Computed values

TiS2 (P-3m1), +1% (0001) biaxial strain / DFT (LDA) (remark: doubtful) / mean density of states in a window of roughly ±0.2 eV centred on EF 0.193 states/eV per atom
PtCo3CuAl3 (P4mm) / DFT (r2SCAN) (remark: doubtful) / mean density of states in a window of roughly ±0.2 eV centred on EF 0.435 states/eV per atom
romarchite (SnO), -2.25% (001) biaxial strain / PBE+rVV10L / mean density of states in a window of roughly ±0.2 eV centred on EF 0.056 states/eV per atom / strain energy per atom 10.12 meV/atom / avg. in-plane stress (+ = tension) -3.959 GPa
ordered HTa0.5Nb0.5S3 (R3) / DFT (PBE) / mean density of states in a window of roughly ±0.2 eV centred on EF 0.238 states/eV per atom
Fe6PtCo (P4/mmm), -3% biaxial strain in the (110) plane / DFT (PBE) / mean density of states in a window of roughly ±0.2 eV centred on EF 0.572 states/eV per atom / spin polarisation of the electronic states near the Fermi level -40.78 % / max. atomic spin moment ms 2.789 μ_B
CrAlB3 (Cm) / DFT (r2SCAN) (remark: doubtful) / mean density of states in a window of roughly ±0.2 eV centred on EF 0.144 states/eV per atom
CaCdZnSb2 (P3m1), +1% (0001) biaxial strain / DFT (PBEsol) / mean density of states in a window of roughly ±0.2 eV centred on EF 0.044 states/eV per atom / strain energy per atom 1.273 meV/atom / avg. in-plane stress (+ = tension) 0.894 GPa
SnGe5 (Imm2), +2.4% (100) biaxial strain / DFT (PBEsol) / mean density of states in a window of roughly ±0.2 eV centred on EF 0.060 states/eV per atom / strain energy per atom 11.21 meV/atom / avg. in-plane stress (+ = tension) 2.998 GPa